Computed values

reaction Ni(CH2CHCH2)Cp(g) + 3 H2(g) → Ni(s) + 4 C2H4(g) by CCSD(T) with measured sublimation enthalpies -> enthalpy of reaction at 298 K 0.05 eV